First-principles data

Within r²SCAN+rVV10//rev-vdW-DF2, an adlayer of RuCp on Ru/Si-terminated CsCl-type RuSi(110) (supercell area of 0.97 nm²) (remark: not checked against measurements; may be too high, as it was run without spin) is found to have an average formation energy per adsorbate with respect to solid Ru, CH$_{4}$ gas and H$_{2}$ gas, 1.0 adsorbates/nm² of 5.89 eV, an average formation energy per adsorbate with respect to solid Ru, CH$_{4}$ gas and H$_{2}$ gas, 3.1 adsorbates/nm² of 6.01 eV and an average formation energy per adsorbate with respect to solid Ru, CH$_{4}$ gas and H$_{2}$ gas, 4.1 adsorbates/nm² of 6.24 eV.

the NH$_{2}$ adlayer on the Si/Ti-terminated C54-TiSi$_{2}$(131) surface (a < b < c) (supercell area of 1.11 nm²) was studied in RPBE//rev-vdW-DF2 (remark: not checked against measurements; the surface itself rearranges; at best metastable in rev-vdW-DF2), where its mean reaction energy per adsorbate for forming the adlayer from NH$_{3}$(g) and H$_{2}$(g), at 14.5 nm⁻² equals 0.36 eV.

an adlayer of MoCp on Si-terminated hexagonal MoSi2(10-11) (supercell area of 1.78 nm²) was studied in rev-vdW-DF2 (remark: not checked against measurements; lies above a mixture of thinner and denser layers in rev-vdW-DF2), where its average formation energy per adsorbate with respect to solid Mo, CH$_{4}$ gas and H$_{2}$ gas, 2.8 adsorbates/nm² equals 4.46 eV.

Within optB88-vdW//rev-vdW-DF2, Mo(110) slab with a HCOO adsorbate layer (supercell area of 1.12 nm²) is found to have a mean formation energy per adsorbate at 0.9 per nm², referenced to H$_{2}$O(g), CH$_{4}$(g) and H$_{2}$(g) of -0.26 eV, a mean formation energy per adsorbate at 2.7 per nm², referenced to H$_{2}$O(g), CH$_{4}$(g) and H$_{2}$(g) of -0.29 eV, a mean formation energy per adsorbate at 3.6 per nm², referenced to H$_{2}$O(g), CH$_{4}$(g) and H$_{2}$(g) of -0.29 eV, a mean formation energy per adsorbate at 7.1 per nm², referenced to H$_{2}$O(g), CH$_{4}$(g) and H$_{2}$(g) of -0.31 eV, a mean formation energy per adsorbate at 8.0 per nm², referenced to H$_{2}$O(g), CH$_{4}$(g) and H$_{2}$(g) of 0.01 eV and a mean formation energy per adsorbate at 10.7 per nm², referenced to H$_{2}$O(g), CH$_{4}$(g) and H$_{2}$(g) of 0.75 eV.

Within optB88-vdW//rev-vdW-DF2, nickel adatom layer on the silicon-terminated NiSi$_{2}$(111) surface (supercell area of 1.15 nm²) (remark: not checked against measurements; lies above a mixture of thinner and denser layers in rev-vdW-DF2) is found to have an E$_{f}$ per adsorbate at 5.2 nm⁻² (average, referenced to bulk Ni) of -0.17 eV.

Within RPBE//rev-vdW-DF2, an adlayer of CoCp on Co/Si-terminated CoSi(100) (supercell area of 1.17 nm²) (remark: not checked against measurements; a forced packing, past saturation) is found to have an average formation energy per adsorbate with respect to solid Co, CH$_{4}$ gas and H$_{2}$ gas, 5.1 adsorbates/nm² of 7.82 eV.

Ir(211) slab with an Al(CH$_{3}$) adsorbate layer (supercell area of 1.09 nm²) was studied in r²SCAN+rVV10//rev-vdW-DF2 (remark: not checked against measurements; a forced packing, past saturation), where its average formation energy per adsorbate with respect to solid Al, CH$_{4}$ gas and H$_{2}$ gas, 11.9 adsorbates/nm² equals -1.28 eV and its average formation energy per adsorbate with respect to solid Al, CH$_{4}$ gas and H$_{2}$ gas, 12.8 adsorbates/nm² equals -1.05 eV.

an adlayer of NiCp on Ni/Si-terminated NiSi(111) (supercell area of 1.54 nm²) was studied in rev-vdW-DF2 (remark: not checked against measurements; a forced packing, past saturation), where its average formation energy per adsorbate with respect to solid Ni, CH$_{4}$ gas and H$_{2}$ gas, 5.2 adsorbates/nm² equals 5.49 eV.

Within RPBE//rev-vdW-DF2, the (CH$_{3}$)$_{3}$CN adlayer on the Si-terminated Mo$_{5}$Si$_{3}$(110) surface (supercell area of 1.68 nm²) (remark: not checked against measurements; the surface itself rearranges; at best metastable in rev-vdW-DF2; a forced packing, past saturation) is found to have a mean formation energy per adsorbate at 5.4 per nm², referenced to CH$_{4}$(g), NH$_{3}$(g) and H$_{2}$(g) of 5.81 eV.

Within rev-vdW-DF2, the CH$_{3}$O(ads) layer on TaN(10$\bar{1}$1) (ε phase, N-term.) (supercell area of 1.12 nm²) (remark: not checked against measurements) is found to have a mean formation energy per adsorbate at 0.9 per nm², referenced to CH$_{4}$(g), H$_{2}$O(g) and H$_{2}$(g) of -1.16 eV, a mean formation energy per adsorbate at 1.8 per nm², referenced to CH$_{4}$(g), H$_{2}$O(g) and H$_{2}$(g) of -1.15 eV, a mean formation energy per adsorbate at 3.6 per nm², referenced to CH$_{4}$(g), H$_{2}$O(g) and H$_{2}$(g) of -1.13 eV, a mean formation energy per adsorbate at 5.4 per nm², referenced to CH$_{4}$(g), H$_{2}$O(g) and H$_{2}$(g) of -0.98 eV, a mean formation energy per adsorbate at 6.3 per nm², referenced to CH$_{4}$(g), H$_{2}$O(g) and H$_{2}$(g) of -0.89 eV and a mean formation energy per adsorbate at 7.1 per nm², referenced to CH$_{4}$(g), H$_{2}$O(g) and H$_{2}$(g) of -0.80 eV.

Within RPBE//rev-vdW-DF2, aluminum adlayer on aluminum-terminated Al$_{3}$Ta(110) (supercell area of 1.4 nm²) (remark: not checked against measurements) is found to have an E$_{f}$ per adsorbate at 0.7 nm⁻² (average, referenced to bulk Al) of 0.25 eV and an E$_{f}$ per adsorbate at 17.2 nm⁻² (average, referenced to bulk Al) of -0.01 eV.

an adlayer of Me-amd on Ru(10-15) (1.35 nm² cell, Me-amd: N,N'-dimethylacetamidinate) was studied in rev-vdW-DF2 (remark: not checked against measurements), where its mean formation energy per adsorbate at 0.7 per nm², referenced to CH$_{4}$(g), NH$_{3}$(g) and H$_{2}$(g) equals 1.92 eV, its mean formation energy per adsorbate at 1.5 per nm², referenced to CH$_{4}$(g), NH$_{3}$(g) and H$_{2}$(g) equals 2.13 eV, its mean formation energy per adsorbate at 2.2 per nm², referenced to CH$_{4}$(g), NH$_{3}$(g) and H$_{2}$(g) equals 2.31 eV, its mean formation energy per adsorbate at 3.0 per nm², referenced to CH$_{4}$(g), NH$_{3}$(g) and H$_{2}$(g) equals 2.40 eV and its mean formation energy per adsorbate at 3.7 per nm², referenced to CH$_{4}$(g), NH$_{3}$(g) and H$_{2}$(g) equals 2.72 eV.

Within optB88-vdW//rev-vdW-DF2, CH$_{3}$C/RhAl(110), Al/Rh-terminated surface (supercell area of 1.01 nm²) (remark: not checked against measurements) is found to have a mean reaction energy per adsorbate for forming the adlayer from CH$_{4}$(g) and H$_{2}$(g), at 7.9 nm⁻² of 2.56 eV, a mean reaction energy per adsorbate for forming the adlayer from CH$_{4}$(g) and H$_{2}$(g), at 8.9 nm⁻² of 2.66 eV and a mean reaction energy per adsorbate for forming the adlayer from CH$_{4}$(g) and H$_{2}$(g), at 9.9 nm⁻² of 2.76 eV.

an adlayer of CH on Al-terminated Al3Ti(110) (1.4 nm² cell) was studied in optB88-vdW//rev-vdW-DF2 (remark: not checked against measurements), where its mean reaction energy per adsorbate for forming the adlayer from CH$_{4}$(g) and H$_{2}$(g), at 0.7 nm⁻² equals 1.14 eV, its mean reaction energy per adsorbate for forming the adlayer from CH$_{4}$(g) and H$_{2}$(g), at 2.1 nm⁻² equals 1.16 eV, its mean reaction energy per adsorbate for forming the adlayer from CH$_{4}$(g) and H$_{2}$(g), at 4.3 nm⁻² equals 1.24 eV and its mean reaction energy per adsorbate for forming the adlayer from CH$_{4}$(g) and H$_{2}$(g), at 6.4 nm⁻² equals 1.32 eV.

Within rev-vdW-DF2, an adsorption layer of OH on the molybdenum/nitrogen-terminated (001) facet of beta-phase Mo$_{2}$N (supercell area of 1.08 nm²) (remark: not checked against measurements) is found to have a mean reaction energy per adsorbate for forming the adlayer from H$_{2}$O(g) and H$_{2}$(g), at 12.0 nm⁻² of -1.02 eV, a mean reaction energy per adsorbate for forming the adlayer from H$_{2}$O(g) and H$_{2}$(g), at 13.0 nm⁻² of -0.90 eV, a mean reaction energy per adsorbate for forming the adlayer from H$_{2}$O(g) and H$_{2}$(g), at 14.8 nm⁻² of -0.67 eV and a mean reaction energy per adsorbate for forming the adlayer from H$_{2}$O(g) and H$_{2}$(g), at 16.7 nm⁻² of -0.45 eV.

acac adlayer on mixed Al/Sc-terminated Al$_{3}$Sc(111) (2.03 nm² cell, acac: acetylacetonate) was studied in r²SCAN+rVV10//rev-vdW-DF2 (remark: not checked against measurements; the surface itself rearranges), where its mean formation energy per adsorbate at 3.4 per nm², referenced to CH$_{4}$(g), H$_{2}$O(g) and H$_{2}$(g) equals 3.98 eV.

Within optB88-vdW//rev-vdW-DF2, an adlayer of CHC on Ni(111) (0.85 nm² cell) (remark: not checked against measurements; the surface itself rearranges) is found to have a mean reaction energy per adsorbate for forming the adlayer from CH$_{4}$(g) and H$_{2}$(g), at 8.3 nm⁻² of 3.14 eV and a mean reaction energy per adsorbate for forming the adlayer from CH$_{4}$(g) and H$_{2}$(g), at 9.4 nm⁻² of 3.50 eV.

Within rev-vdW-DF2, CN overlayer on θ-CuAl$_{2}$(001) with Al termination (supercell area of 1.46 nm²) (remark: not checked against measurements; the surface itself rearranges; may be far too high, as forms that rebuild the surface were set aside) is found to have a mean formation energy per adsorbate at 9.6 per nm², referenced to CH$_{4}$(g), NH$_{3}$(g) and H$_{2}$(g) of 2.46 eV.

Within r²SCAN+rVV10//rev-vdW-DF2, atomic Cl adlayer on Si-terminated tetragonal WSi$_{2}$(112) (supercell area of 1.24 nm²) (remark: not checked against measurements) is found to have an E$_{f}$ per adsorbate at 0.8 nm⁻² (average, referenced to Cl$_{2}$(g)) of -2.62 eV, an E$_{f}$ per adsorbate at 3.2 nm⁻² (average, referenced to Cl$_{2}$(g)) of -2.53 eV and an E$_{f}$ per adsorbate at 4.8 nm⁻² (average, referenced to Cl$_{2}$(g)) of -2.47 eV.

a layer of CH$_{3}$O adsorbates on the mixed Sc–Si termination of ScSi(010) (axis convention c < a < b) (supercell area of 1.16 nm²) was studied in RPBE//rev-vdW-DF2 (remark: not checked against measurements; the surface itself rearranges; the program warned about an electronic state), where its mean formation energy per adsorbate at 7.7 per nm², referenced to CH$_{4}$(g), H$_{2}$O(g) and H$_{2}$(g) equals 0.18 eV and its mean formation energy per adsorbate at 8.6 per nm², referenced to CH$_{4}$(g), H$_{2}$O(g) and H$_{2}$(g) equals 0.29 eV.

Within rev-vdW-DF2, nitrogen adatom layer on the silicon-terminated CoSi$_{2}$(111) surface (supercell area of 1.12 nm²) (remark: not checked against measurements; the surface itself rearranges; lies above a mixture of thinner and denser layers in rev-vdW-DF2) is found to have an E$_{f}$ per adsorbate at 3.6 nm⁻² (average, referenced to N$_{2}$(g)) of 0.17 eV.

an adlayer of CH3O on Si-terminated ZrSi2(021) (axes c < a < b) (0.92 nm² cell) was studied in r²SCAN+rVV10//rev-vdW-DF2 (remark: not checked against measurements; the surface itself rearranges; lies above a mixture of thinner and denser layers in rev-vdW-DF2), where its mean formation energy per adsorbate at 4.4 per nm², referenced to CH$_{4}$(g), H$_{2}$O(g) and H$_{2}$(g) equals -0.20 eV.

Within RPBE//rev-vdW-DF2, Cu(111) slab with a C$_{2}$H$_{5}$ adsorbate layer (supercell area of 0.9 nm²) is found to have a mean reaction energy per adsorbate for forming the adlayer from CH$_{4}$(g) and H$_{2}$(g), at 7.8 nm⁻² of 2.84 eV, a mean reaction energy per adsorbate for forming the adlayer from CH$_{4}$(g) and H$_{2}$(g), at 8.9 nm⁻² of 3.19 eV and a mean reaction energy per adsorbate for forming the adlayer from CH$_{4}$(g) and H$_{2}$(g), at 10.0 nm⁻² of 3.47 eV.

CN/CoAl(110), Al/Co-terminated surface (supercell area of 0.91 nm²) was studied in rev-vdW-DF2 (remark: not checked against measurements; the surface itself rearranges; at best metastable in rev-vdW-DF2), where its mean formation energy per adsorbate at 7.7 per nm², referenced to CH$_{4}$(g), NH$_{3}$(g) and H$_{2}$(g) equals 2.05 eV and its mean formation energy per adsorbate at 9.9 per nm², referenced to CH$_{4}$(g), NH$_{3}$(g) and H$_{2}$(g) equals 2.49 eV.

Rh(111) slab with a CHC adsorbate layer (supercell area of 1.01 nm²) was studied in rev-vdW-DF2 (remark: the surface itself rearranges), where its mean reaction energy per adsorbate for forming the adlayer from CH$_{4}$(g) and H$_{2}$(g), at 9.9 nm⁻² equals 3.49 eV.

an adlayer of OH on W(110) (1.14 nm² cell) was studied in rev-vdW-DF2, where its mean reaction energy per adsorbate for forming the adlayer from H$_{2}$O(g) and H$_{2}$(g), at 0.9 nm⁻² equals -1.31 eV, its mean reaction energy per adsorbate for forming the adlayer from H$_{2}$O(g) and H$_{2}$(g), at 3.5 nm⁻² equals -1.31 eV, its mean reaction energy per adsorbate for forming the adlayer from H$_{2}$O(g) and H$_{2}$(g), at 5.3 nm⁻² equals -1.32 eV, its mean reaction energy per adsorbate for forming the adlayer from H$_{2}$O(g) and H$_{2}$(g), at 7.0 nm⁻² equals -1.32 eV, its mean reaction energy per adsorbate for forming the adlayer from H$_{2}$O(g) and H$_{2}$(g), at 8.8 nm⁻² equals -1.29 eV and its mean reaction energy per adsorbate for forming the adlayer from H$_{2}$O(g) and H$_{2}$(g), at 10.5 nm⁻² equals -1.28 eV.

Within rev-vdW-DF2, a CH$_{3}$C adsorbate layer on the Al-terminated (110) surface of γ-TiAl (supercell area of 1.37 nm²) (remark: not checked against measurements) is found to have a mean reaction energy per adsorbate for forming the adlayer from CH$_{4}$(g) and H$_{2}$(g), at 0.7 nm⁻² of 1.45 eV, a mean reaction energy per adsorbate for forming the adlayer from CH$_{4}$(g) and H$_{2}$(g), at 2.9 nm⁻² of 1.44 eV, a mean reaction energy per adsorbate for forming the adlayer from CH$_{4}$(g) and H$_{2}$(g), at 4.4 nm⁻² of 1.60 eV, a mean reaction energy per adsorbate for forming the adlayer from CH$_{4}$(g) and H$_{2}$(g), at 5.8 nm⁻² of 1.76 eV and a mean reaction energy per adsorbate for forming the adlayer from CH$_{4}$(g) and H$_{2}$(g), at 7.3 nm⁻² of 1.89 eV.

a C5H5 adsorbate layer on HfN(100) terminated by both Hf and N (supercell area of 1.03 nm²) was studied in rev-vdW-DF2 (remark: not checked against measurements; the program warned about an electronic state), where its mean reaction energy per adsorbate for forming the adlayer from CH$_{4}$(g) and H$_{2}$(g), at 2.9 nm⁻² equals 4.28 eV and its mean reaction energy per adsorbate for forming the adlayer from CH$_{4}$(g) and H$_{2}$(g), at 3.9 nm⁻² equals 4.45 eV.

an adsorbed OH layer on the Si-terminated (210) surface of TiSi (lattice constants b < c < a) (supercell area of 0.97 nm²) was studied in RPBE//rev-vdW-DF2 (remark: not checked against measurements; the surface itself rearranges; lies above a mixture of thinner and denser layers in rev-vdW-DF2), where its mean reaction energy per adsorbate for forming the adlayer from H$_{2}$O(g) and H$_{2}$(g), at 14.4 nm⁻² equals -0.37 eV.